DFT results

formula & space group & method & result \\
\hline
Sr2Ru3O10 & C2 & r2SCAN & net magnetization 0.00 μ_B/atom \\
CaMnO2 & R-3m & r2SCAN & elastic shear modulus 61 GPa; elastic modulus (E) 159 GPa \\